{"compound": "[Ce(H₂PO₄)(OH)(H₂O)₆]²⁺ complex in water", "system": "dodecahedral, singlet, ligand bound by 1 phosphoryl O, protonated at phosphoryl O ×2; ligand, in any protonation state: phosphate", "method": "ωB97M-V/SMD//B3LYP-D4 with no outer waters", "Ce IAO atomic charge [e]": 1.46, "net charge on the H₂PO₄ ligand from IAO population analysis [e]": -0.55, "net charge of the coordinated OH group in the intrinsic atomic orbital basis [e]": -0.16, "average intrinsic atomic orbital (IAO) charge per coordinated water molecule [e]": 0.21, "charge of the most positive hydrogen atom in the intrinsic atomic orbital basis [e]": 0.442}
{"compound": "[Ce(C₂H₃O₂)(H₂O)₇]²⁺ complex in water", "system": "tricapped trigonal prismatic, doublet, ligand bound by 2 carboxyl O; ligand, in any protonation state: acetate", "method": "ωB97M-V/SMD//B3LYP-D4 with no outer waters", "Ce IAO atomic charge [e]": 1.47, "intrinsic atomic orbital charge on the acetate ligand [e]": -0.59, "average intrinsic atomic orbital (IAO) charge per coordinated water molecule [e]": 0.16, "charge of the most positive hydrogen atom in the intrinsic atomic orbital basis [e]": 0.428, "spin population on Ce": 1.01}
{"compound": "[CeCl(H₂O)₇]²⁺ complex in water", "system": "dodecahedral, doublet", "method": "ωB97M-V/SMD//B3LYP-D4 with no outer waters", "Ce IAO atomic charge [e]": 1.43, "chlorine ligand partial charge from intrinsic atomic orbital analysis [e]": -0.62, "average intrinsic atomic orbital (IAO) charge per coordinated water molecule [e]": 0.17, "charge of the most positive hydrogen atom in the intrinsic atomic orbital basis [e]": 0.432, "spin population on Ce": 1.01}
{"compound": "[Ce(H₂PO₄)(H₂O)₈]³⁺(aq)", "system": "tricapped trigonal prismatic, singlet, ligand bound by 1 phosphoryl O, protonated at phosphoryl O ×2; ligand, in any protonation state: phosphate", "method": "ωB97M-V/SMD//B3LYP-D4 with no outer waters", "Ce IAO atomic charge [e]": 1.50, "net charge on the H₂PO₄ ligand from IAO population analysis [e]": -0.34, "average intrinsic atomic orbital (IAO) charge per coordinated water molecule [e]": 0.23, "charge of the most positive hydrogen atom in the intrinsic atomic orbital basis [e]": 0.448}
{"compound": "[Ce(NH₃)(H₂O)₈]³⁺(aq)", "system": "tricapped trigonal prismatic, doublet", "method": "ωB97M-V/SMD//B3LYP-D4 with no outer waters", "Ce IAO atomic charge [e]": 1.49, "intrinsic atomic orbital charge on the ammonia ligand [e]": 0.21, "average intrinsic atomic orbital (IAO) charge per coordinated water molecule [e]": 0.16, "charge of the most positive hydrogen atom in the intrinsic atomic orbital basis [e]": 0.429, "spin population on Ce": 1.01}
{"compound": "[Ce(C₂O₄)₂(H₂O)₄]⁻ in aqueous solution", "system": "dodecahedral, doublet, ligand bound by 4 carboxyl O; ligand, in any protonation state: oxalate", "method": "ωB97M-V/SMD//B3LYP-D4 with no outer waters", "Ce IAO atomic charge [e]": 1.40, "mean intrinsic atomic orbital charge per oxalate ligand [e]": -1.49, "average intrinsic atomic orbital (IAO) charge per coordinated water molecule [e]": 0.14, "charge of the most positive hydrogen atom in the intrinsic atomic orbital basis [e]": 0.426, "spin population on Ce": 1.01}
{"compound": "aqueous [Ce(NH2OH)(H2O)7]³⁺", "system": "dodecahedral, doublet, ligand bound by 1 O on N, protonated at amine N; ligand, in any protonation state: hydroxylamine", "method": "ωB97M-V/SMD//B3LYP-D4 with no outer waters", "Ce IAO atomic charge [e]": 1.51, "net charge on the NH₂OH ligand from IAO population analysis [e]": 0.31, "average intrinsic atomic orbital (IAO) charge per coordinated water molecule [e]": 0.17, "charge of the most positive hydrogen atom in the intrinsic atomic orbital basis [e]": 0.431, "spin population on Ce": 1.01}
{"compound": "aqueous [CeF2(H2O)6]²⁺", "system": "dodecahedral, singlet", "method": "ωB97M-V/SMD//B3LYP-D4 with no outer waters", "Ce IAO atomic charge [e]": 1.49, "mean IAO partial charge on the F ligands [e]": -0.39, "average intrinsic atomic orbital (IAO) charge per coordinated water molecule [e]": 0.22, "charge of the most positive hydrogen atom in the intrinsic atomic orbital basis [e]": 0.438}